{"compound": "SnBaAs₂", "space_group": "I4̄2d, No. 122", "method": "PBE", "magnetic moment [μB per atom]": 0.0}
{"compound": "ZrMgN₂", "space_group": "R3̄m, No. 166", "method": "diffusion Monte Carlo on cohesion (with LDA's fixed nodes, against r²SCAN)", "correction by diffusion Monte Carlo to the cohesive energy [eV per atom]": 0.08}
{"compound": "GaNiNaF₆", "space_group": "R3, No. 146", "method": "r²SCAN+U", "density [g/cm³]": 4.02}
{"compound": "CuMnTi₂", "space_group": "Fm3̄m, No. 225", "system": "double counting: fixed, kelvin: 600", "method": "PBEsol+DMFT at 600 K with a fixed double counting", "magnetic ions' share of the states at the poorer edge of the gap by DMFT, taken as 0 if there is no gap or a wide band sets it [%]": 0.0, "mean lasting moment of the Mn atoms by DMFT [μB]": 0.2}
{"compound": "Sn₂ZnCaSr₂", "space_group": "Pmc2₁, No. 26", "method": "HSE06", "volume [Å³ per atom]": 31}
{"compound": "W₂NaO₆", "space_group": "P4/mmm, No. 123", "method": "HSE06", "magnetic moment [μB per atom]": 0.0}
{"compound": "Bi₂Eu₂Ba₂O", "space_group": "I4/mmm, No. 139", "method": "r²SCAN+rVV10", "remark": "the magnetic order is undecided", "magnetic moment [μB per atom]": 2.0}
{"compound": "RaBaFeWO6", "space_group": "P42/mmc", "method": "r²SCAN+U", "computed least direct gap [eV]": 1.80}